Computed values

- CuAl2 (I4/mcm), randomly placed Si atoms on Al sites, 2.9 per 100 lattice sites, or 4% of the Al sites: DFT-PBEsol typical dNN(Si–Si) 4.80 Å, typical separation of Si from its nearest Cu neighbour 2.50 Å, typical separation of Si from its nearest Al neighbour 2.58 Å, typical dNN(Cu–Cu) 2.41 Å, typical separation of Cu from its nearest Al neighbour 2.54 Å, typical dNN(Al–Al) 2.70 Å
- GaAl3P4 (P-43m), interstitial Pt, an ordered alloy: DFT-HSE06 (remark: a lower state may be missing; spin-orbit coupling matters here, and is left out; less sure for a partly filled d or f shell; this method missed its lab check) trap level Et − Ev (+1/0) 0.48 eV, trap depth Ec − Et (+1/0) 1.82 eV
- theta-Al2O3 (#12), Mg_Al–Hf_Al complex, charge -1, spin 1/2, on the Al site with 6 O at a mean 1.93 Å and the Al site with 6 O at a mean 1.93 Å, about C1 symmetry, nucleus: Hf with 6 O at 2.05 to 2.26 Å, part of the defect and with the most spin: DD-PBE0 on HSE06 geometries (remark: hardly checked against measurements for such a metal; the orbital term is left out, and may be large; the isotropic part lacks core polarization) Hf-177 isotropic HFCC 209 MHz, dipolar ¹⁷⁷Hf hyperfine coupling constant T (A∥ = a_iso + 2T) -10.9 MHz
- bare monoclinic ZrO2(-111), Sn atom (bonded to 4 N, and to 2 O of the surface) of intact adsorbed Sn(NMe2)4, coverage 0.75 per nm²: r2SCAN on r2SCAN+rVV10 geometries Q_Bader of Sn (ground state) 2.26 e, Q_Bader of Sn (final state, incl. core-hole charge) 2.48 e, core-hole-induced increase in the adsorbate's Bader electron count (overestimates CT) 0.26
- aqueous conversion of [Zr(C9H6NO)(OH)3(H2O)] (distorted octahedral, singlet, ligand bound by 1 phenolic O and 1 ring N) to [Zr(C9H7NO)(OH)4(H2O)] (octahedral, singlet, ligand bound by 1 phenolic O, protonated at ring N), balanced by liquid water; ligand, in any protonation state: 8-hydroxyquinolinate: ωB97M-V/SMD//B3LYP-D4 with no outer waters (remark: not checked against measurements) standard Gibbs energy change (ΔG°, 25 °C) 32.6 kJ mol⁻¹
- InGaZnO4 (amorphous, surface OH: 6.9 nm⁻²), band of the Hf-O stretch of O bonded to Ga and Hf (mixed with the Ga-O stretch of O bonded to Ga and Hf; one mode per cell) at the reacting site after the step O-H* + HfCl4 → O-HfCl3* + HCl, 1.2 nm² per periodic cell: DFT-PBEsol (remark: not checked against measurements; one small patch, and a learned potential made the glass; the product may have lower forms) out-of-plane IR intensity per cell 39 km/mol
- tetragonal Al3Nb (#139), V_Nb–O_i complex, Al3Ti-type structure: DFT-r2SCAN relaxation volume in a 256-site supercell -1.4 Å³, nearest defect atom–Al distance 1.99 Å, O–vacancy-centre distance 1.60 Å, Bader charge of the O defect atom -1.91 e
- α-cristobalite SiO2(101) slab bearing 4.9 single silanols (≡Si-OH) per square nanometer of surface, band of the bend of OH bonded to Si (mixed with the Si-O stretch of OH bonded to Si; one mode per cell) at the reacting site after the step O-MoCl4* + H2S → O-MoCl3(SH)* + HCl (earlier: MoCl5 binds at O-H and loses Cl as HCl), 1.6 nm² per periodic cell: DFT-PBEsol (remark: such values missed their lab check in r2SCAN+rVV10; the product may have lower forms) harmonic wavenumber 986 1/cm
- H/Si(100)-(2×1) with one H at each end of every dimer, reaction Si-H* + SiH3(NiPr2) → Si-NiPr2* + SiH4 (ligand's swap with surface hydrogen), A_cell = 1.18 nm²: HSE06-D3(BJ)//r2SCAN+rVV10 (remark: not checked against measurements; a higher saddle may lie on the way) intrinsic activation energy (adsorbed state to transition state) 1.63 eV, relative energy of the TS (separated reactants = 0) 1.05 eV, reverse barrier from the adsorbed products 1.02 eV, overall barrier Eb (biggest climb from any state to a downstream state, up to and including desorption) 1.63 eV
- OH on (CH3)3CN-precovered Mo(321) (3.0 (CH3)3CN/nm²), slab cell with a surface area of 1.67 nm²: r2SCAN+rVV10//rev-vdW-DF2 (remark: the same calculation in rev-vdW-DF2 missed its lab check on clean surfaces; the layer has a lower arrangement that the search missed; the search may have missed a lower arrangement of the layer) E_form using H2O gas and H2 gas as references -1.84 eV
- cubic ordered AlSb0.125As0.875 (#216), W_Al, ordered alloy, 16e site, 3 As + 1 Sb neighbours at a mean 2.49 Å: DFT-HSE06 minimum W–As interatomic distance in charge state +1 2.47 Å, W off-site displacement, q = +1 0.09 Å, minimum W–As interatomic distance in charge state 0 2.49 Å, W off-site displacement, q = 0 0.19 Å
- amorphous multicomponent oxide with In, Ga and Zn cations in a mole ratio of 2:3:1, Ga atom (bonded to 4 O; 3.50 Å from the defect) at an O vacancy holding one H (charge +1; as H on metal; the missing O was bonded to 1 In and 2 Ga; nearest metals Ga at 1.6 Å, In at 2.5 Å, Ga at 2.8 Å, Ga at 2.8 Å and In at 3.2 Å): LAK on r2SCAN geometries (remark: such values missed their lab check; a learned potential made the glass; includes a lasting rearrangement of the glass; the sign means little, as η is near 1) C_Q(⁷¹Ga) 8.7 MHz
- missing N atom near the interface of amorphous Al2O3 with amorphous Si3N4, 3.1 Å from interface 2 in a-Si3N4, coordinated by 3 Si: DFT-HSE06 (remark: one site in one model; one charge is only metastable; the glass itself may hold the carrier; the carrier is trapped on other atoms nearby; not converged with the cell's size; this method missed its lab check) ε_vert(+2→+1) − E_VBM(a-Si3N4) 1.20 eV, Franck-Condon relaxation energy in charge state +1 after the vertical transition from +2 1.26 eV, ΔQ (+2/+1) 2.1 amu^½ Å
- hydroxylated (0001) slab of hexagonal La2O3 (OH coverage: 10.0 nm⁻²), C atom (bonded to 3 F and C; one of 2 alike) of intact adsorbed hexafluoroacetylacetone (enol), θ = 0.83 nm⁻²: PBEsol ΔSCF on r2SCAN+rVV10 geometries (remark: its lab check passed, but had no case like this; one of several forms of this termination; the surface is metastable, as it has a lower form; a bond of the surface opens; a little less sure, as it converged slowly) C 1s core-level binding energy (CLBE, from the surface's pre-adsorption vacuum level, aligned to one measured peak) 295.52 eV
- HfO2:(La,W) in the polar Pca2₁ phase, on 6.25% and 3.12% of cation sites respectively, relaxed lattice parameters and positions (zero stress), one Hf29La2WO64 SQS, no configurational averaging: DFT-r2SCAN mean static dielectric constant at fixed strain 24.2, κ along the long axis a (static, fixed strain) 20.8, clamped static relative permittivity along b 27.0, εcc(0) at fixed strain, c being the polar axis 24.7
- formation of Pt(N(CH3)2)F5 and SiH3F from PtF6 and SiH3N(CH3)2 by gas-phase ligand exchange: ωB97X-D3(BJ) (remark: spin-contaminated; a species has a lower, rearranged form) distance between the newly bonded Pt and N atoms in the first product 1.91 Å, Mayer bond order (MBO) of the newly formed Pt–N bond in the first product 0.96, Pt Hirshfeld charge (first product) 0.86 e